Calculated properties

According to r²SCAN, RhO(OH) [Pmn2_1] (at 300 K) has a κL along a of 150 W/(m K), a κL,b of 91 W/(m K) and a lattice thermal conductivity along the c axis of 78 W/(m K).